{"formula": "amorphous InGaZnO4", "case": "O atom (bonded to 2 In and 2 Zn; 3.17 Å from the defect) at an O vacancy holding two H (charge 0; as two H on metals; the missing O was bonded to 3 In and 1 Zn; nearest metals Zn at 1.9 Å, In at 2.2 Å, In at 2.2 Å, In at 2.3 Å and Zn at 3.0 Å)", "xc": "LAK on r2SCAN geometries", "remark": "such values missed their lab check; a learned potential made the glass", "nuclear quadrupole coupling constant C_Q of ¹⁷O [MHz]": -2.56}